r2SCAN meta-GGA run on CdCoO2 [P4/mmm] finished: K_0 = 163 GPa
DFT-LDA run on trigonal Sc2LuYO6 [P-3m1] (remark: doubtful: it includes the strain energy of another functional's geometry) finished: enthalpy of formation = -3.91 eV atom⁻¹
GGA-PBEsol run on orthorhombic Sn4AlHg3 [Cmmm], same cell size and shape as In3AlSn4 finished: mean nearest-neighbor separation = 3.121 Å, mean Hg-site bond distance (CN = 12) = 3.355 Å
GGA-PBEsol run on InBiSe2 [C2/c], on the lattice of InBiS2 finished: density of states N(E) averaged over approximately E_F ± 0.2 eV = 0.177 states/eV per atom
PET-OMAD-S+D3(BJ) (machine-learned potential) run on triclinic C16H4F6P2Se2 [P-1], at 6 gigapascals (remark: doubtful: it relaxed to a cell whose proportions differ from the given one's by over 8%) finished: average volume per atom = 9.9 A^3/atom
r2SCANh run on tetragonal Sn3Ge3Se5Te [P4mm] finished: calculated E_g = 0.58 eV
r2SCAN meta-GGA run on hexagonal SnGe [P63mc] finished: enthalpy of formation = 0.05 eV atom⁻¹
MS2 run on rhombohedral LaRbSe2 [R-3m] finished: average electron effective mass = 0.62 m₀
HSE06 hybrid DFT run on triclinic Ni2BrCl3 [P1], P1 site ordering, fraction of unlike pairs = 36% finished: calculated E_g = 2.41 eV
MACE-MPA-0 (machine-learned potential) run on triclinic RhSc2Lu4O12 [P1] finished: lowest optical phonon frequency at Γ (imaginary shown as negative) = 83.26 1/cm
PET-OMAD-S (machine-learned potential) run on Ag2ZnGeTe4 [I-42m] finished: average volume per atom = 29.9 A^3/atom
PET-OMat-S (machine-learned potential) run on orthorhombic Zn2AuCa2 [Immm] finished: VRH shear modulus G = 17.78 GPa, Young's modulus (Voigt–Reuss–Hill average) = 47.19 GPa, Poisson's ratio ν_H in the Hill approximation = 0.327, longitudinal sound speed in the polycrystalline material = 3.431 km s⁻¹, transverse sound velocity v_t of the polycrystalline aggregate = 1.740 km s⁻¹, Debye characteristic temperature from elastic data = 204.0 K
HSE06+D3(BJ) run on trigonal Hf3SSeTe4 [P3m1], at 8 gigapascals finished: density of states N(E) averaged over approximately E_F ± 0.2 eV = 0.177 states/eV per atom
GGA-PBEsol run on tetragonal InTlAg2S4 [I-4] finished: average volume per atom = 24.4 A^3/atom
r2SCAN meta-GGA run on Mn6SiGeC2 [I-42m] finished: calculated E_g = 0.00 eV
GGA-PBEsol run on CuAu-I-type RhMn, same cell size and shape as VRh finished: mean nearest-neighbor separation = 2.630 Å, mean Mn-site bond distance (CN = 12) = 2.654 Å